Q: What does HISS give for a near-interface O vacancy with added NH, for a-Al2O3 on a-SiO2 (1.2 Å deep in a-Al2O3, measured from interface 1) (remark: one site in one model; the glass itself may hold the carrier; the passivant doesn't stay bonded at the defect; the defect moves or rebonds away from this site; an unsure charge correction; the same calculation in HSE06 missed its lab check)?
A: The (+6/+4) charge transition level above the a-Al2O3 VBM is 0.55 eV.

Q: What does HSE06 give for interstitial C near the interface of Al2O3 on 4H-SiC(0001) (0.6 Å into the amorphous Al2O3 from interface 2, the C face, (000-1), of 4H-SiC against Al2O3, bonded to 1 C + 1 O at charge +2, bonded to 1 Al + 1 C + 1 O at charge -4) (remark: one site in one model; one charge is only metastable; includes a wider rearrangement of the stack; this method missed its lab check)?
A: The (+1/0) charge transition level above the a-Al2O3 VBM is 0.80 eV and the CTL (+1/0) depth below the a-Al2O3 CBM is 4.64 eV.

Task: estimate the HSE06 result for interstitial O near the interface of amorphous Al2O3 on amorphous InGa3Zn2O8 (0.2 Å into the amorphous Al2O3 from interface 1, bonded to 1 Ga + 1 O at charge +1, bonded to 2 Ga + 1 Zn at charge -2) (remark: one site in one model; a metastable level; its depth differs with its charge; this method missed its lab check).
Answer: (-1/-2) charge transition level above the a-Al2O3 VBM 1.59 eV and CTL (-1/-2) depth below the a-Al2O3 CBM 3.85 eV